## NbPt2 (Immm), (001) surface, 16.9 Å film
DFT (PBE) results
remark: doubtful: it includes the strain energy of another functional's geometry
surface energy: 2.16 J/m2

## cubic perovskite RbMgF3 (Pm-3m)
DFT (PBE) results
lattice constant a: 4.122 Å

## Al1 Ga9 In2 N12 (P31m)
DFT (PBEsol) results
volume: 11.9 Å³/atom

## ordered AlP0.375As0.625 (Cm), V_As^{0} center (site 1 of 5), 32-atom cell
HSEsol results
remark: doubtful
net spin moment of the cell: 0.500 μB
largest spin moment on one atom: 0.050 μB